Q: What does MACE-MPA-0+D3(BJ) (machine-learned potential) give for AlGaSe$_{3}$ (space group No. 36)?
A: The formation energy is -0.7 eV atom⁻¹.

Task: estimate the DFT-PBEsol result for AlPt (space group No. 62).
Answer: formation energy -0.9 eV atom⁻¹
In experiments on AlPt (P213), the formation enthalpy is -47.95 kcal/mol (298 K).

Task: estimate the r2SCAN+D4+SOC result for K$_{3}$CsFr$_{2}$Cl$_{6}$ (space group No. 12) (remark: doubtful: it includes the strain energy of another functional's geometry).
Answer: formation energy -2.2 eV atom⁻¹

Q: What does SevenNet-0 (machine-learned potential) give for Ni$_{5}$CuAl$_{6}$ (space group No. 71)?
A: The formation energy is -0.5 eV atom⁻¹.

Q: What does DFT (LDA) give for RbBaSbCl6 (space group P312) (remark: doubtful: it relaxed to a cell whose proportions differ from the given one's by over 8%)?
A: The formation energy is -1.9 eV atom⁻¹.

Q: What does DFT-HSE06 give for AlTi$_{2}$C (space group No. 166) (remark: doubtful: it includes the strain energy of another functional's geometry)?
A: The formation energy is -0.8 eV atom⁻¹.

Task: estimate the DFT-PBEsol result for LuMgNO (space group No. 51).
Answer: formation energy -2.2 eV atom⁻¹

Task: estimate the SevenNet-0 (machine-learned potential) result for Pt$_{3}$Mo (space group No. 194).
Answer: formation energy -0.4 eV atom⁻¹